Calculations on orthorhombic In3La2Pd in #25 with r2SCAN yield a lanthanum 5d occupation number per atom of 2.0, a normalized first moment of the occupied La 5d projected density of states about EF of -2.05 eV, a lanthanum 4f occupation number per atom of 0.1, a normalized first moment of the occupied La 4f projected density of states about EF of -1.35 eV, a palladium 4d occupation number per atom of 9.3 and a normalized first moment of the occupied Pd 4d projected density of states about EF of -2.92 eV.

With r2SCAN+rVV10, we obtain for monoclinic CaIS2Sb in #12 an antimony 5s occupation number per atom of 1.9, an occupied Sb 5s band center relative to the valence band maximum of -8.03 eV, an antimony 5p occupation number per atom of 2.3, a sulfur 3p occupation number per atom of 4.8, an occupied S 3p band center relative to the valence band maximum of -2.38 eV and an iodine 5p occupation number per atom of 5.6.

Calculations on tetragonal GeMg2Pd5Si2 in #127 with r2SCAN yield a silicon 3p occupation number per atom of 3.0 and a normalized first moment of the occupied Si 3p projected density of states about EF of -4.50 eV.

With r2SCAN, we obtain for tetragonal LaPd3Sc2 in #123 a lanthanum 5d occupation number per atom of 2.3, a normalized first moment of the occupied La 5d projected density of states about EF of -1.88 eV, a lanthanum 4f occupation number per atom of 0.2, a normalized first moment of the occupied La 4f projected density of states about EF of -1.68 eV, a scandium 3d occupation number per atom of 1.7 and a normalized first moment of the occupied Sc 3d projected density of states about EF of -2.41 eV.

With r2SCAN, we obtain for K3LaSi2O7 in P63/mmc a potassium 3p occupation number per atom of 6.0, an occupied K 3p band center relative to the valence band maximum of -12.25 eV, a lanthanum 5d occupation number per atom of 1.2, an occupied La 5d band center relative to the valence band maximum of -2.57 eV, a lanthanum 4f occupation number per atom of 0.2 and an occupied La 4f band center relative to the valence band maximum of -1.64 eV.

With r2SCAN+U, we obtain for V5O4(BO3)2 in P21212 a vanadium 3d occupation number per atom of 3.2, an occupied V 3d band center relative to the valence band maximum of -2.62 eV, a boron 2p occupation number per atom of 1.0, an occupied B 2p band center relative to the valence band maximum of -7.91 eV, an oxygen 2p occupation number per atom of 5.0 and an occupied O 2p band center relative to the valence band maximum of -5.56 eV.

Calculations on orthorhombic Al2BaInMg in #44 with r2SCAN yield an aluminum 3p occupation number per atom of 2.6 and a normalized first moment of the occupied Al 3p projected density of states about EF of -2.35 eV.

With r2SCAN, we obtain for hexagonal Cd3Ge2PdY3 in #189 a germanium 4s occupation number per atom of 1.5, a normalized first moment of the occupied Ge 4s projected density of states about EF of -8.81 eV, a germanium 4p occupation number per atom of 3.5 and a normalized first moment of the occupied Ge 4p projected density of states about EF of -2.52 eV.

Calculations on orthorhombic Bi3Ca2 in #71 with r2SCAN+rVV10 yield a bismuth 6s occupation number per atom of 1.9, a normalized first moment of the occupied Bi 6s projected density of states about EF of -10.68 eV, a bismuth 6p occupation number per atom of 3.9 and a normalized first moment of the occupied Bi 6p projected density of states about EF of -2.22 eV.

With r2SCAN+rVV10, we obtain for triclinic Br10Mo3Se7Te2 in #2 a molybdenum 4d occupation number per atom of 5.1, an occupied Mo 4d band center relative to the valence band maximum of -2.59 eV, a tellurium 5s occupation number per atom of 1.9, an occupied Te 5s band center relative to the valence band maximum of -11.44 eV, a tellurium 5p occupation number per atom of 3.1 and a selenium 4p occupation number per atom of 4.0.

Calculations on orthorhombic GeSnSr2Te5 in #36 with r2SCAN+rVV10 yield a tin 5s occupation number per atom of 1.8, a normalized first moment of the occupied Sn 5s projected density of states about EF of -6.04 eV, a tin 5p occupation number per atom of 2.0, a germanium 4s occupation number per atom of 1.5, a normalized first moment of the occupied Ge 4s projected density of states about EF of -9.32 eV and a germanium 4p occupation number per atom of 2.4.

With r2SCAN+rVV10, we obtain for trigonal B2BaO6Pb2 in #147 a boron 2p occupation number per atom of 1.1, an occupied B 2p band center relative to the valence band maximum of -4.01 eV, an oxygen 2p occupation number per atom of 5.0 and an occupied O 2p band center relative to the valence band maximum of -2.49 eV.